Simulation summary

ωB97X-D3(BJ) run on formation of MoO(NH2NH)(OH)Br2 from MoO2Br2 and N2H4 via gas-phase addition finished: Hirshfeld charge at the Mo center of the product = 0.78 e
ωB97X-D3(BJ) run on gas-phase reaction Mo(cyclo[CH2CHCHCHCHCHCH])(CO)2 + HOSiH2OSiH2OH → MoH(cyclo[CH2CHCHCHCHCHCH])(OSiH2OSiH2OH)(CO)2, second reactant: a molecular model of a pair of neighbouring silanols; surface modeled: silica (remark: a species has a lower, rearranged form) finished: Hirshfeld charge at the Mo center of the product = 0.43 e
ωB97X-D3(BJ) run on the gas-phase reaction Mo(CO)5 + Si(OH)(OSiH3)3 → MoH(OSi(OSiH3)3)(CO)5, second reactant: a molecular model of a lone silanol; surface modeled: silica (remark: the product's new H bridges the metal and a ligand's carbon) finished: Hirshfeld charge at the Mo center of the product = 0.35 e
ωB97X-D3(BJ) run on the gas-phase addition MoO2Br2 + BCl3 → MoO(BCl2O)Br2Cl finished: Hirshfeld charge at the Mo center of the product = 0.83 e, Hirshfeld charge at the B center of the product = 0.20 e
ωB97X-D3(BJ) run on gas-phase oxidative addition Mo(CH2CHCH2)Cp(CO) + SiH2Cl2 → MoH(CH2CHCH2)(SiHCl2)Cp(CO) finished: Hirshfeld charge at the Mo center of the product = 0.35 e
ωB97X-D3(BJ) run on gas-phase reaction MoOF4 + SiCl(OSiH3)3 → Mo(OSi(OSiH3)3)ClF4, second reactant: a molecular model of a chloride; surface modeled: silica finished: Hirshfeld charge at the Mo center of the product = 1.06 e, Hirshfeld charge of the reaction-site Si atom in the product = 0.63 e
ωB97X-D3(BJ) run on the gas-phase reaction Mo(MeCp)(CO)(NO) + SiH3OH → MoH(OSiH3)(MeCp)(CO)(NO), second reactant: a molecular model of a lone silanol, in its smallest model; surface modeled: silica finished: Hirshfeld charge at the Mo center of the product = 0.51 e
ωB97X-D3(BJ) run on formation of Mo(NH2NH)(OH)Cl4 from MoOCl4 and N2H4 via gas-phase addition finished: Hirshfeld charge at the Mo center of the product = 0.73 e
ωB97X-D3(BJ) run on formation of MoH(OH)F4 from MoOF4 and H2 via gas-phase addition finished: Hirshfeld charge at the Mo center of the product = 1.01 e
ωB97X-D3(BJ) run on formation of MoH(O)(BH2O)I2 from MoO2I2 and BH3 via gas-phase addition finished: Hirshfeld charge at the Mo center of the product = 0.72 e, Hirshfeld charge at the B center of the product = 0.23 e
ωB97X-D3(BJ) run on gas-phase addition Mo((CH3)3CN)2(N(CH3)2)2 + H2O → Mo((CH3)3CNH)((CH3)3CN)(N(CH3)2)2(OH) finished: Hirshfeld charge at the Mo center of the product = 0.82 e
ωB97X-D3(BJ) run on the gas-phase reaction MoO2Br2 + Si(OH)2(OSiH3)2 → MoO(OSi(OH)(OSiH3)2)(OH)Br2, second reactant: a molecular model of a geminal silanol; surface modeled: silica finished: Hirshfeld charge at the Mo center of the product = 0.89 e